Simulation summary

dried amorphous SiO2, with strained, exposed Si and 1.4 free OH per nm², reaction Mo(CO)6 → MoC6O6* (in which the surface's Si-O bond parts), 1.45 nm² cell / rev-vdW-DF2//r²SCAN+rVV10 (remark: not checked against measurements; one patch of a glass that a learned potential made; the slab has a lower form) / reaction energy (from the separated reactants to the adsorbed products): -0.07 eV